Computed values

formula & symmetry & case & theory & E$_{vac}$ − E$_{F}$ [eV] \\
\hline
La3Pd4Zn4 & Immm & (114) surface & r²SCAN & 3.33 \\
FeCo$_{2}$(103) surface & #123 & - & r²SCAN & 4.84 \\
Co$_{3}$Ni$_{2}$(01$\bar{1}$5) surface & #166 & - & r²SCAN & 5.01 \\
Ho$_{3}$AlC$_{3}$(100) surface & #62 & - & r²SCAN & 2.95 \\
Ca$_{2}$Ni$_{6}$P$_{5}$(107) surface & #139 & without spin polarization & r²SCAN & 3.91 \\
LaCo$_{2}$Ge$_{2}$(116) surface & #139 & - & r²SCAN & 3.77 \\
Co2Ga3 & P-3m1 & (0001) surface & r²SCAN & 4.73 \\
Ni$_{4}$Pt$_{5}$(11$\bar{3}$) surface & #12 & - & r²SCAN & 5.17 \\
CoSeS(100) surface & #198 & - & r²SCAN & 4.73 \\
Pd$_{3}$Ge(101) surface & #140 & - & r²SCAN & 4.85 \\
Ti$_{2}$Pd$_{2}$Au(010) surface & #63 & - & r²SCAN & 4.44 \\
Fe$_{2}$NiB(001) surface & #62 & - & r²SCAN & 4.76 \\
Cu3Al & Pmmn & (121) surface & r²SCAN & 4.77 \\
Ti3Ru & Immm & (013) surface & r²SCAN & 3.56 \\
FeIr$_{5}$(130) surface & #65 & - & r²SCAN+rVV10 & 5.04 \\
V3Cr2 & I4/mmm & (110) surface & r²SCAN & 4.67 \\
LaNiGe3 & Cmmm & (311) surface, no spin & r²SCAN & 3.69 \\
tetragonal spinel CuRh$_{2}$O$_{4}$(101) surface & - & - & r²SCAN & 5.12 \\
MnOs$_{3}$(10$\bar{1}$0) surface & #194 & - & r²SCAN & 4.77 \\
Y$_{3}$Pt(010) surface & #62 & - & r²SCAN & 2.89 \\
Ti$_{4}$C$_{3}$Bi(0001) surface & #166 & - & r²SCAN & 4.72 \\
BaIn6 & P4/nbm & (101) surface & r²SCAN & 3.59 \\
BaCuSn$_{2}$(150) surface & #63 & - & r²SCAN & 3.52 \\
V2Ru3In & P4/mmm & (001) surface & r²SCAN & 3.97 \\
Hf2NiAl8 & P4/mmm & (112) surface, no spin & r²SCAN & 4.37 \\
Fe$_{13}$Ge$_{2}$($\bar{2}$11) surface & #2 & - & GGA-PBEsol & 4.91 \\
TiV$_{5}$(010) surface & #12 & - & r²SCAN & 4.18 \\
Mg$_{7}$In$_{5}$(311) surface & #12 & - & r²SCAN & 3.87 \\
C14 NbMn$_{2}$(10$\bar{1}$2) surface & - & - & r²SCAN & 3.91 \\
TiGa2 & I41/amd & (001) surface & r²SCAN & 4.11 \\
Pb$_{8}$Te(310) surface & #139 & - & r²SCAN & 4.01 \\
L10 MnIr(201) surface & #123 & - & r²SCAN & 4.54 \\